crystal & space group & case & functional & computed band-gap energy [eV] \\
\hline
FrTlCl$_3$ & - & slab cut parallel to the (110) plane, approx. thickness 8 Å, Br instead of the outermost Cl & HSE06 & 2.51 \\
CaCo$_2$Si$_2$ & - & slab cut parallel to the (100) plane, approx. thickness 10 Å, Ni instead of the outermost Co & HISS & 0.00 \\
NiAgCu2 & R3m & (11-20) surface, 7.9 Å film & HISS & 0.00 \\
SrNiAl$_2$ & R3m, rhombohedral & (11$\bar{2}$0) surface plane, slab thickness = 4.2 Å & HSE06 & 0.00 \\